Crystal  System  Functional  Remark  Result
rutile (titania)  Rh_{Ti}, spin magnetic moments of 1 and 0 μB in charge states 0 and -1, respectively  HSE06  depends on the cell's size  configuration coordinate displacement ΔQ for the 0/-1 transition 1.81 amu^½ Å; largest atomic displacement between the 0 and -1 charge states 0.08 angstrom
interface-adjacent H interstitial in the SiO2/GaN(1-100) heterostructure  on the a-SiO2 side, 2.1 Å from interface 1, bonds: 1 O at charge +1, 1 Ga at charge -1  HSE06  one site in one model; one charge is only metastable; its depth differs with its charge; this method missed its lab check; includes rebonding  configuration coordinate displacement ΔQ for the +1/-1 transition 10.8 amu^½ Å
H interstitial near the amorphous La2O3/amorphous HfO2 interface  0.7 Å from interface 1 in a-La2O3, bonded to 1 O for q = +1 and to 1 Hf + 2 La for q = -1  HSE06  one site in one model; not converged with the cell's size; its depth differs with its charge; this method missed its lab check; includes rebonding  configuration coordinate displacement ΔQ for the +1/-1 transition 20.3 amu^½ Å
an O vacancy near the interface of amorphous SiO2 on β-Ga2O3(-201)  5.8 Å into the amorphous SiO2 from interface 2, at a site bonded to 2 Si  HSE06  one site in one model; not converged with the cell's size; this method missed its lab check; includes rebonding  configuration coordinate displacement ΔQ for the +2/0 transition 36.1 amu^½ Å